First-principles data

harmonic transition-state theory on RPBE//rev-vdW-DF2 run on C2H6* → C2H5* + H* on Al/Cu-terminated θ-CuAl2(101) finished: log10 of the backward rate constant in s⁻¹ (300 °C, per site at unit coverages) = 0.8, log10 of the reaction probability per collision from the gas (300 °C) = -18.1
r2SCAN+rVV10 run on a free-standing (001) film of 8 cation layers cut from tetragonal (P42/nmc) Hf0.5Zr0.5O2, indexed on a 3.6 × 3.6 × 5.2 Å cell, Hf and Zr in alternate planes, with 2 H2O taken up on each face per 26 Å² cell (remark: not checked against measurements) finished: energy of the crystal that it was cut from relative to the bulk monoclinic (P21/c) phase = 94.5 meV per cation
r2SCAN+rVV10 run on α-cristobalite SiO2(101) with 4.9 single silanols per nm², band of the bend of CH bonded to two C and Ru (the 2nd highest in wavenumber of 5 such; one mode per cell) at the reacting site before the step O-Ru(C5H5)* + H2O + H2O → O-Ru(OH)* + CpH + H2O (earlier: RuCp2 binds at O-H and loses Cp as CpH), 1.6 nm² cell (remark: such values missed their lab check in r2SCAN+rVV10) finished: harmonic wavenumber = 1257 cm-1, harmonic wavenumber with D in place of H = 986 cm-1
RPBE ΔSCF on r2SCAN+rVV10 geometries run on pristine NiSi(010) in the Pnma setting with b as the smallest lattice parameter, N atom (bonded to 2 C and Hf; one of 2 alike) of intact adsorbed Hf(NMe2)4, adsorbate coverage of 0.44 per nm² (remark: not checked against measurements; the thin slab distorts; the surface is metastable, as it has a lower form; partly dissociated, with a bond stretched by over 18%) finished: core-level N 1s binding-energy shift (relative to N bonded to 2 C and Hf in gaseous Hf(NMe2)4, after adding the adsorbate-free surface's work function) = -0.31 eV
HSE06 ΔSCF run on a-Al2O3 on a-In3GaZn2O8, Ga atom (bonded to 1 N at 1.91 Å and 4 O at 1.93 to 2.11 Å; bonded to the added N; 0.9 Å into the amorphous In3GaZn2O8 from the interface) at an O vacancy with added N (charge -1; 0.1 Å into the amorphous In3GaZn2O8 from the interface) in a stack (remark: atoms' shifts narrowly missed their lab check; one small model of the interface) finished: core-level Ga 2p binding-energy shift (relative to the mean line inside the amorphous In3GaZn2O8 without the defect) = -0.18 eV
HISS + transition-state theory with r2SCAN prefactors run on oxygen vacancy in amorphous In–Ga–Zn–O (In:Ga:Zn = 10:1:1), simulation cell of 177 atoms, sample ID 1 (remark: a learned potential made the glass; not checked against measurements; a lower path may be missing) finished: activation energy of the defect's diffusivity (charge +2, 100 to 400 °C) = 1.72 eV, log10 of the diffusivity's Arrhenius prefactor in cm²/s (charge +2, 100 to 400 °C) = -2.1
LAK with a full core hole on r2SCAN geometries run on a-InGaO (In:Ga = 1:5), O atom (neighbours Ga at 1.77 Å (which has 4 O), Ga at 1.82 Å (3 O); 2.96 Å from the defect) at an O vacancy (charge 0; the missing O was bonded to 3 Ga; nearest metals Ga at 1.5 Å, Ga at 1.5 Å, Ga at 3.4 Å, Ga at 3.7 Å and Ga at 3.7 Å), broadening of 1 eV, energy axis shifted so the ZnO peak matches experiment (remark: not checked against measurements; a learned potential made the glass; includes a lasting rearrangement of the glass) finished: peak cross-section of the O K-edge absorption (1st of 5 peaks) = 0.69 Mb, peak cross-section of the O K-edge absorption (2nd of 5 peaks) = 0.73 Mb, peak cross-section of the O K-edge absorption (3rd of 5 peaks) = 0.68 Mb, peak cross-section of the O K-edge absorption (4th of 5 peaks) = 0.55 Mb, peak cross-section of the O K-edge absorption (5th of 5 peaks) = 0.48 Mb
rev-vdW-DF2 run on single zirconium solute atom on a substitutional site 4.6 Å below the (100) surface of molybdenum finished: height of Zr above the clean surface's top atoms = -4.57 Å, displacement of Zr from the lattice site = 0.03 Å, distance from Zr to the nearest Mo = 2.76 Å, Bader charge of Zr = 1.03 e, largest displacement of a host atom = 0.06 Å
harmonic transition-state theory on rev-vdW-DF2 run on elementary step Ir(CH2CHCH2)3* + O* ⟶ Ir(CH2CHCH2)2* + CH2CH(CH2)O* on O-precovered Ir(111) at 5.0 O per nm², surface cell area 1.61 nm² (remark: this method missed its lab check on clean surfaces' barriers; a lower path may have been missed; only an estimate, as no saddle converged; may be too fast, as any rise to the separated fragments isn't counted) finished: log10 of the forward rate constant in s⁻¹ (200 °C, per site at unit coverages) = 3.0, log10 of the forward rate constant in s⁻¹ (300 °C, per site at unit coverages) = 4.6, log10 of the forward rate constant in s⁻¹ (400 °C, per site at unit coverages) = 5.7
RPBE on r2SCAN geometries run on IrSi (Pnma), Pt diffusion by exchange with a vacancy, at an Ir lattice site with a paired Ir vacancy, cell axes ordered b < a < c (remark: not checked against measurements; an upper bound; activation energies built on it missed their lab check) finished: migration barrier (along [010]) = 2.76 eV, upper bound on the migration barrier (in all three dimensions) = 2.89 eV, top of the highest hop in which the guest moves (above the lowest guest-vacancy pair) = 2.55 eV
DFT (r2SCAN) run on InP (F-43m), ordered alloy with B on 1 of 8 In sites, neutral In7BP8 cell of symmetry F-43m, in shear on (111) along [11-2], other stresses relaxed (remark: not checked against measurements; earlier instabilities weren't tested; the crystal gives way abruptly) finished: ideal shear strength (first peak of the true stress) = 4.39 GPa, engineering shear strain at the peak stress = 29.8 %
harmonic transition-state theory on RPBE//rev-vdW-DF2 run on reaction SiH3N(CH3)2* → N(CH3)2* + SiH3* on Ru/Si-terminated CsCl-type RuSi(110) precovered with 7.2 Cl per nm², surface cell area 0.97 nm² (remark: the surface itself rearranges; the layer rearranges into a higher form than its reference, and a lower one may exist; the barrier may be too high, as the path starts above the reactants' lowest state; only an estimate, as no saddle converged; may be too fast, as any rise to the separated fragments isn't counted; the reactant is unbound in this method, so this means little) finished: log10 of the forward rate constant in s⁻¹ (200 °C) = -27.0, log10 of the forward rate constant in s⁻¹ (300 °C) = -20.4, log10 of the forward rate constant in s⁻¹ (400 °C) = -15.7
optB86b-vdW on r2SCAN geometries run on WN (Pm-3m), Ga on N's site (remark: not checked against measurements) finished: solution energy (against bulk Ga and N2) = 3.72 eV
HSE06 on r2SCAN geometries run on a-InZnO (In:Zn = 1:5), O atom (bonded to 1 In and 3 Zn; 2.96 Å from the defect) at an O vacancy (charge 0; the missing O was bonded to 2 In and 2 Zn; nearest metals In at 1.7 Å, Zn at 1.9 Å, Zn at 2.1 Å, In at 2.9 Å and Zn at 3.2 Å) (remark: such values missed their lab check; a learned potential made the glass; it may ionize in a larger cell) finished: quadrupole coupling C_Q of ¹⁷O = -3.49 MHz
transition-state theory on r2SCAN+rVV10 run on amorphous Si40C44H60 (SiC:H, [H] = 42 at.%), reaction Si-H + H2S → Si-SH + H2 of one molecule with one Si-H bond, for a single site chosen for its low-energy transition state, bond length 1.5 Å, the Si under attack bound to 1 H and 3 C and the departing H to 1 Si (remark: not checked against measurements; the glass is a bond-switching model; no tunnelling or back reaction) finished: log10 of the prefactor in s⁻¹ (including the zero-point term, 900 °C) = 13.1
HSE06 ΔSCF run on Al2O3/GaN(0001) interface, Ga atom (bonded to 2 O at 1.90 to 2.04 Å and 2 N at 1.92 to 1.93 Å; bonded to the added O; 0.8 Å into the GaN from the interface at the Ga face (0001) of GaN) at an N vacancy with added O (charge +1; 1.5 Å into the GaN from the interface at the Ga face (0001) of GaN) in a stack (remark: atoms' shifts narrowly missed their lab check; one small model of the interface; the glass has partly ordered) finished: core-level Ga 2p binding-energy shift (relative to the same atom without the defect) = 0.93 eV